* KBiSSe (11-20) (space group #160), 6.2 Å film: r2SCAN electron affinity 3.29 eV